Task: estimate the HSE06 result for Mn substituting for Cr (site 1 of 2) in CaCr2HfO6 (R3) (1 in 8) (remark: doubtful: it includes the strain energy of another functional's geometry).
Answer: energy of substitution 1.46 eV

Q: What does HSE06 give for a neutral Mo vacancy (next to 4 S and 2 Te) in Mo4S3Se2Te3 (Pm) (24-atom cell)?
A: The calculated width of the largest electronic gap close to EF is 0.377 eV and the calculated E_gap (HOMO-LUMO) is 0.377 eV.

Task: estimate the r²SCAN+SOC result for YScZnIn (P42/mmc).
Answer: volume per atom 22.7 Å^3/atom

Q: What does r2SCAN give for tetragonal Zn₂SiGeP₄ (I-4, No. 82)?
A: The me* is 0.51 m0.